Relaxed structures from a DFT study of a free-standing 2.84 nm thick (111) film of Al2Sc (Fd-3m); 25 atomic layers, both faces Al-terminated and cut 1.64 Å above the next Sc layer

They can include metastable forms, forms that only their symmetry keeps from distorting, and reference structures, such as a clean host or a free molecule. Many lattices were held, and may come from another functional.

A film (27 Al and 12 Sc atoms), relaxed in PBEsol:
39
Lattice="5.3436 0 0 2.6718 4.6277 0 0 0 41.2" pbc="T T F"
Al 1.354 0.781 7.593
Al 3.99 0.781 7.593
Al 2.672 3.065 7.593
Sc 5.344 3.085 9.046
Al 0 0 9.726
Sc 2.672 1.543 10.329
Al 5.344 1.539 11.909
Al 4.005 3.858 11.909
Al 6.682 3.858 11.909
Sc 2.672 1.543 13.536
Al 5.344 3.085 14.081
Sc 0 0 14.631
Al 2.672 0.001 16.252
Al 1.336 2.314 16.252
Al 4.007 2.314 16.252
Sc 0 0 17.887
Al 2.672 1.543 18.427
Sc 5.344 3.085 18.966
Al 1.336 0.771 20.6
Al 4.008 0.771 20.6
Al 2.672 3.085 20.6
Sc 5.344 3.085 22.234
Al 0 0 22.773
Sc 2.672 1.543 23.313
Al 5.344 1.542 24.948
Al 4.007 3.857 24.948
Al 6.68 3.857 24.948
Sc 2.672 1.543 26.569
Al 5.344 3.085 27.119
Sc 0 0 27.664
Al 2.672 0.003 29.291
Al 1.339 2.312 29.291
Al 4.005 2.312 29.291
Sc 0 0 30.871
Al 2.672 1.543 31.474
Sc 5.344 3.085 32.154
Al 1.318 0.761 33.607
Al 4.025 0.761 33.607
Al 2.672 3.105 33.607

A film (27 Al and 12 Sc atoms), relaxed in r2SCAN:
39
Lattice="5.3436 0 0 2.6718 4.6277 0 0 0 41.2" pbc="T T F"
Al 1.353 0.781 7.548
Al 3.991 0.781 7.548
Al 2.672 3.066 7.548
Sc 5.344 3.085 9.008
Al 0 0 9.688
Sc 2.672 1.543 10.295
Al 5.344 1.539 11.882
Al 4.005 3.858 11.882
Al 6.682 3.858 11.882
Sc 2.672 1.543 13.513
Al 5.344 3.085 14.064
Sc 0 0 14.615
Al 2.672 0.001 16.241
Al 1.337 2.313 16.241
Al 4.007 2.313 16.241
Sc 0 0 17.877
Al 2.672 1.543 18.422
Sc 5.344 3.085 18.966
Al 1.336 0.771 20.6
Al 4.008 0.771 20.6
Al 2.672 3.085 20.6
Sc 5.344 3.085 22.234
Al 0 0 22.778
Sc 2.672 1.543 23.323
Al 5.344 1.542 24.959
Al 4.007 3.857 24.959
Al 6.68 3.857 24.959
Sc 2.672 1.543 26.585
Al 5.344 3.085 27.136
Sc 0 0 27.687
Al 2.672 0.003 29.318
Al 1.339 2.312 29.318
Al 4.005 2.312 29.318
Sc 0 0 30.905
Al 2.672 1.543 31.512
Sc 5.344 3.085 32.192
Al 1.319 0.762 33.652
Al 4.025 0.762 33.652
Al 2.672 3.105 33.652
